HSE06 hybrid DFT predicts that Se at the Te position (next to 4 Ba and 2 Ca) in CaBa₃Te₄ [P2/c] (x_Se = 6.25%) has a unit-cell edge length a of 8.412 Å, a unit-cell parameter b of 9.721 Å, a unit-cell edge length c of 8.406 Å, a mean dopant-site bond length (CN = 6) of 3.333 Å and an atomic volume change ΔΩ/Ω0 of -0.999 %.
r2SCAN meta-GGA gives Si substituting for Ga (next to 2 As, 1 P and 1 Sb) in Ga6PAs3Sb2 [C2] (1 in 24) a unit-cell edge length a of 5.798 Å, a unit-cell parameter b of 17.36 Å, a unit-cell edge length c of 5.793 Å, a mean dopant-site bond length (CN = 4) of 2.441 Å and an atomic volume change ΔΩ/Ω0 of 0.450 %.
r2SCAN meta-GGA predicts that Li at the Cd position in Cd₂SrAs₂ [P-3m1] (1-in-12 replacement) has a unit-cell edge length a of 4.466 Å, a unit-cell edge length c of 7.451 Å, a mean dopant-site bond length (CN = 4) of 2.716 Å and an atomic volume change ΔΩ/Ω0 of -0.812 %.
r2SCAN meta-GGA gives Ni₉Ge₂As [P4/mmm] a unit-cell edge length a of 3.537 Å and a unit-cell edge length c of 10.62 Å.
r²SCAN+D3(BJ) gives Ge at the In position (site 4 of 4) in In₄Se₃S [Pmm2] (1-in-16 replacement) a unit-cell edge length a of 3.984 Å, a unit-cell parameter b of 16.69 Å, a unit-cell edge length c of 6.907 Å, a mean dopant-site bond length (CN = 4) of 2.577 Å and an atomic volume change ΔΩ/Ω0 of -0.397 %.
HSE06 hybrid DFT predicts that Pt at the Ni position in NiLi₂O₃ [C2/m] (1-in-8 replacement) has a unit-cell edge length a of 4.867 Å, a unit-cell parameter b of 8.422 Å, a unit-cell edge length c of 4.964 Å, a mean dopant-site bond length (CN = 6) of 1.989 Å and an atomic volume change ΔΩ/Ω0 of 2.321 %.
r2SCAN meta-GGA gives Te at the As position (site 3 of 3) in Al₄Ga₂P₃As₃ [Pm] (1-in-6 replacement) a unit-cell edge length a of 6.871 Å, a unit-cell parameter b of 3.988 Å, a unit-cell edge length c of 9.662 Å, a mean dopant-site bond length (CN = 4) of 2.665 Å and an atomic volume change ΔΩ/Ω0 of 2.205 %.
r2SCAN meta-GGA gives calcium zirconate [R-3] a unit-cell edge length a of 5.580 Å and a unit-cell edge length c of 15.20 Å.